We ran RPBE on rescaled r2SCAN geometries on a free-standing 2.95 nm thick (001) film of NbAs (space group I41md) (20 atomic layers, unlike faces with the top one Nb-terminated, with 8.3 O atoms/nm² adsorbed in an ordered layer on the top face, 300 K, current along the less conductive in-plane <100> axis) (remark: not checked against measurements) and found that its G<sub>ball</sub>/W (ΔE<sub>F</sub> = -0.2 eV) is 10.2 G₀/nm, its G<sub>ball</sub>/W (ΔE<sub>F</sub> = -0.1 eV) is 7.78 G₀/nm, its G<sub>ball</sub>/W (ΔE<sub>F</sub> = +0.1 eV) is 6.56 G₀/nm and its G<sub>ball</sub>/W (ΔE<sub>F</sub> = +0.2 eV) is 9.26 G₀/nm.